First-principles data

r2SCAN+rVV10//rev-vdW-DF2 run on CH2CHC(ads) → CHCHC(ads) + H(ads) on Si-terminated TaSi2(10-12) (remark: the same calculation in rev-vdW-DF2 missed its lab check; the surface itself rearranges) finished: reaction barrier measured from the adsorbed reactant = 0.67 eV
ωB97M-V//ωB97X-D3(BJ) run on CHCl + H⁻ channel of DEA to gaseous CH2Cl (remark: not checked against measurements; a ground state's spin is unsure) finished: thermodynamic threshold (T = 0 K) = 3.53 eV
DFT (r2SCAN) run on monoclinic HfO2 (P21/c), Si on Hf's site next to Si on Hf's site, charge -2, C1 symmetry, atom: the defect's Si with the shorter distance to its nearest O, with 4 O as neighbours finished: highest single-atom vibrational wavenumber with all other atoms frozen = 647 1/cm, single-atom vibrational frequency along the axis of intermediate stiffness with all other atoms frozen = 598 1/cm, Einstein wavenumber along the softest principal axis (all other atoms fixed) = 492 1/cm
r2SCAN+rVV10 run on CH4 adsorbed on Si(100)-(2×1), with one F on each dimer atom, coverage 0.85 per nm², intact finished: net Bader charge of the adsorbate = 0.02 e, adsorption-induced vacuum level shift = -0.07 eV
r2SCAN+rVV10 run on OH-functionalized amorphous SiO2 (4.1 groups/nm²), reaction O-H* + SiH2(NHtBu)2 → O-SiH(NHtBu)2* + H2 (first ligand exchange), 1.45 nm² surface cell (remark: this method missed its lab check on barriers; one patch of a glass that a learned potential made) finished: intrinsic activation energy (adsorbed state to transition state) = 1.74 eV, ETS relative to the separated reactants = 0.42 eV, E(TS) − E(adsorbed products) = 2.46 eV, overall energy barrier including desorption (largest rise from any state to a subsequent one) = 1.74 eV
hybrid DFT (HSE06) run on α-germanium, O substitutional (remark: an unsure finite-size correction; a less sure level; unreliable, as a larger cell changes the relaxation energy greatly; this method missed its lab check on levels) finished: dFC (electron capture, initial charge state 0) = 0.18 eV, avg. phonon energy (e⁻ capture at q = 0) = 28 meV
transition-state theory on r2SCAN+rVV10 run on W (110), bare, reaction Mo(C6H6)2 → C12H11Mo* + H* (by C-H scission), 1.13 nm² supercell, gas pressure 10 Pa (remark: this method missed its lab check on sticking probabilities; a structure isn't fully relaxed; assumes that the H is carried off; crowded by its periodic images; the adsorbed molecule has a nearly broken bond) finished: log10(r_net / s⁻¹) per site at 150 °C, competing reactions neglected = -0.6, log10(r_net / s⁻¹) per site at 250 °C, competing reactions neglected = 2.3, log10(r_net / s⁻¹) per site at 350 °C, competing reactions neglected = 3.9, log10(r_net / s⁻¹) per site at 450 °C, competing reactions neglected = 4.1
hybrid DFT (HSE06) run on substitutional fluorine impurity (F_O) in amorphous InGaZnO4, at an O site originally bonded to Ga at 1.93 Å, Zn at 1.95 Å, Ga at 1.97 Å, Fermi level at the conduction band minimum, against ½F2 and ½O2 (remark: a learned potential made the glass; not checked against measurements; one site in one model) finished: formation energy of the defect in the +1 charge state = -1.68 eV
DFT (PBEsol) run on 4 atomic planes of cubic (rock-salt) TiC(001) sandwiched between two fcc Rh(111) electrodes, layers given from bottom to top, coincidence supercell of 15:10:15 surface cells, strain ≤ 1.4%, close-packed directions rotated by 4° then 4° from one crystal to the next, leads in twin orientation (remark: the same calculation in r2SCAN missed its lab check; an idealized interface) finished: adhesion strength as work of adhesion, TiC to overlying Rh = 3.29 J/m2
optB88-vdW//rev-vdW-DF2 run on CH2NC on (010)-oriented ScSi with a mixed Sc/Si terminating layer (crystal axes chosen so that c < a < b) (remark: the same calculation in rev-vdW-DF2 missed its lab check) finished: reaction energy to form it from the gases CH4, NH3 and H2 = 2.75 eV
PW6B95-D3(BJ)//ωB97X-D3(BJ) run on gas-phase reaction MoOF4 + Si(NH2)(OSiH3)3 → Mo(NHSi(OSiH3)3)(OH)F4, second reactant: a molecular model of an amino group on oxide; surface modeled: silicon oxynitride (remark: not checked against measurements) finished: ΔH of reaction at 298 K = 41.5 kJ/mol
B2GP-PLYP-D3(BJ)//ωB97X-D3(BJ) run on electron-attachment-induced NH2 loss from gas-phase Sb(NH2)2 giving Sb(NH2)⁻ (remark: not checked against measurements) finished: thermodynamic threshold (T = 0 K) = 1.68 eV
ωB97M-V//PBE0-D3(BJ) run on gas-phase reaction MgCl(OSiMe3) → MgCl + OSiMe3 (remark: not checked against measurements) finished: DH_298 (bond dissociation enthalpy) = 479.4 kJ/mol, ΔG (298 K, 1 bar) = 431 kJ/mol, ΔG (500 K, 1 bar) = 396 kJ/mol, ΔG (700 K, 1 bar) = 361 kJ/mol
optB88-vdW//rev-vdW-DF2 run on Ti(NH)I4/TiN(100) with mixed N/Ti termination (remark: the same calculation in rev-vdW-DF2 missed its lab check) finished: formation energy w.r.t. Ti(s) + HI(g) + NH3(g) + H2(g) = -8.63 eV
r2SCAN+SOC + Boltzmann transport with a constant mean free path run on Rh5Si3 (Pbam), at the r2SCAN equilibrium geometry, lattice constants ordered c < a < b (remark: not checked against measurements) finished: transverse Lorentz-force magnetoresistance Δρ/ρ (mean over three axes, B × MFP = 100 T nm) = 2.5 %, transverse Lorentz-force magnetoresistance Δρ/ρ (mean over three axes, B × MFP = 1000 T nm) = 67 %, relative resistivity change from orbital motion in a longitudinal magnetic field, averaged over three axes at Bℓ = 100 T nm = 0.98 %, relative resistivity change from orbital motion in a longitudinal magnetic field, averaged over three axes at Bℓ = 1000 T nm = 20 %
HISS run on Cl_O in amorphous In-Ga oxide (In:Ga = 1:2), O site, first coordination shell in the undefected structure: 2 Ga (1.84, 1.88 Å) + 1 In (2.17 Å) (remark: a learned potential made the glass; not checked against measurements; one site in one model) finished: O vacancy filling energy relative to ½Cl2 (q = 0 empty, q = +1 filled, EF at the CBM, negative if exothermic) = -2.07 eV, O vacancy filling energy relative to ½Cl2 (q = +2 empty, q = +1 filled, EF at the CBM, negative if exothermic) = -1.18 eV